1. monoclinic gallium(III) oxide, Li on the Ga site next to F on the O site, charge +1, spin 1, on the Ga site with 4 O at a mean 1.84 Å and the O site with 3 Ga at a mean 1.91 Å, about Cs symmetry, nucleus: Ga with 4 O at 1.83 to 1.86 Å, 3.31 Å from the atom with the most spin, mean of 2 alike: r2SCAN on HSE06 geometries (remark: the isotropic part lacks core polarization; in a test radical the isotropic part was over 25% off the all-electron value) isotropic hyperfine parameter a(⁶⁹Ga) -11.8 MHz, Ga-69 dipolar hyperfine constant A_dip (A∥ = A_iso + 2A_dip) 0.33 MHz
2. interstitial Ta in amorphous Si3N4, defect charge +4, E_F at mid-gap, mean over cells (lowest-energy site in each): DD-PBE0 on r2SCAN geometries (remark: not checked against measurements; a learned potential made the glass; the guest binds to a flaw of the glass in some cells) solution energy relative to a free Ta atom -3.20 eV
3. TiN/o-HfO2/TiN stack in short circuit ((001)-oriented Pca2_1 film, Ti-terminated (111) electrodes), 8 cation planes thick, rock-salt TiN strained to fit the film, abrupt single-domain model, polarization counted from cubic fluorite, with 1/2 O removed and 1/2 N added for each outermost cation at its top interface, polarized away from the top interface: spin-polarized r2SCAN+rVV10 on geometries relaxed without spin (remark: not checked against measurements; includes any change in the interface's reconstruction) energy change from the stoichiometric interface (relative to O2 and N2 at 0 K, uncorrected) 1.94 eV per O replaced
4. fluorinated m-HfO2(-111), F areal density 18.3 × 10¹⁴ cm⁻², reaction Hf(tfac)3* + F* → Hf vacancy + HfF(tfac)3(g) (tfac = trifluoroacetylacetonate) at a top Hf atom (originally bonded to 6 F; already out on the surface, 6.3 Å from its lattice site), for a reconstructed variant of the surface, lateral cell area 1.31 nm²: RPBE//r2SCAN+rVV10 (remark: not checked against measurements; a state may be metastable; crowded by its periodic images; the surface has many rebuilt forms, and lower ones may exist; the surface is metastable, as it has a lower form) E_des of the etch product -0.82 eV
5. aqueous oxidation of the Si-C bond in SiF3-CH2SiH3, a cluster model of SiC or SiCO, by H2O2, stepwise oxidative pathway, 1 M etchant, 3 added explicit waters: DLPNO-CCSD(T)/CBS//B3LYP-D4 plus ωB97M-V/SMD solvation (remark: this method missed its lab check; the change with temperature is unreliable) log10 of the Eyring rate constant per bond (s⁻¹) at 80 °C and 1 M etchant -7.7
6. antipolar orthorhombic (Pbca) HfO2 with Al on 3.12% of the cation sites and V on 3.12% of the cation sites, stress-free, one quasi-random Hf30AlVO64 cell: HSE06 on r2SCAN+rVV10 geometries (remark: not checked against measurements) calculated band gap E_g (counting any defect levels) 3.10 eV
7. diamond cubic silicon, Cr in an interstitial position next to a substitutional Sn dopant, charge +1, spin 5/2, about C2v symmetry, nucleus: Si with 4 Si at 2.34 to 2.36 Å, 4.54 Å from the atom with the most spin, mean of 4 alike: HSE06 hybrid DFT (remark: the isotropic part lacks core polarization) isotropic hyperfine interaction with the ²⁹Si nucleus -2.52 MHz, ²⁹Si dipolar hyperfine coupling T (A∥ = a_iso + 2T) -0.21 MHz
8. the reaction Si2H6* → 2 SiH3* on Si-terminated TaSi2(10-12) precovered with 6.5 I per nm², 1.53 nm² cell: r2SCAN+rVV10//rev-vdW-DF2 (remark: not checked against measurements; the surface itself rearranges; an adsorbed state may be short-lived; the layer rearranges into a higher form than its reference, and a lower one may exist; the search may have missed a lower arrangement of the layer) reaction energy with each species adsorbed separately 1.37 eV